Calculated properties

compound  space group  functional  remark  enthalpy of formation [eV atom⁻¹]
rhombohedral LiAgReI₆  R3  optB88-vdW  doubtful: it includes the strain energy of another functional's geometry  -0.66